We ran PBEsol on tetragonal Mg5Zn intermetallic (P4/mmm) and found that its density of states within about 0.4 eV of the Fermi energy is 0.401 states/eV per atom. We ran PBEsol on zinc-site tin in rhombohedral indium gallium zinc oxide InGaZnO4 (R3m) (substituted fraction x = 1/4) and found that its calculated largest eigenvalue gap in the neighborhood of the Fermi level is 0.810 eV and its calculated highest occupied to lowest unoccupied eigenvalue gap is 0.073 eV. Experimentally, undoped InGaZnO4 (R-3m) has a band gap of 3.5 eV (single crystal).